tetragonal AlBN2 (P-4m2, No. 115)
functional: PBE
length of lattice vector a: 2.813 Å
unit cell dimension c: 4.142 Å
mass per unit volume: 3.334 g/cm³
mean nearest-neighbour (NN) spacing: 1.703 Å
d_min(N–first shell): 1.654 Å
distance from N to its farthest first-shell neighbor: 1.850 Å

trigonal ordered CdS0.5Se0.5 (P3m1, No. 156)
functional: PBEsol
calculated band gap Eg: 0.67 eV

half-Heusler NiTiSi, uniaxial strain ε = +0.8% along [111]
functional: PBE
ΔE vs. the undeformed cell: 0.677 meV per atom
applied uniaxial stress (σ > 0 for tension): 1.982 GPa

tetragonal SnHfTe4 (P-4m2, No. 115)
functional: LAK
remark: doubtful: it includes the strain energy of another functional's geometry
formation energy from the elements: -0.14 eV per atom

CaCu5-type Cu5Y (P6/mmm, No. 191), under biaxial strain of -0.5% in the (0001) plane
functional: PBEsol
ΔE vs. the undeformed cell: 0.596 meV per atom
average in-plane stress (σxx + σyy)/2 (tensile > 0): -0.997 GPa

orthorhombic ZnSn2CdO4 (Imm2, No. 44), under 1.5 GPa
functional: rev-vdW-DF2
remark: doubtful
hole conductivity effective mass (directional harmonic mean): 0.613 mₑ

rutile NbO2
functional: WC
DOS within ~0.2 eV of EF: 0.495 states/eV per atom

rhombohedral Al2InSc2N5 (R3m, No. 160)
functional: r2SCAN
formation energy from the elements: -1.32 eV per atom